Calculated properties

According to LDA, HfZrTiSe6 (P312, #149) (remark: doubtful: it includes the strain energy of another functional's geometry) has a HfTi2Se6–HfZr2Se6 mixing energy (P-31m endmembers as reference) of 9.605 meV/atom.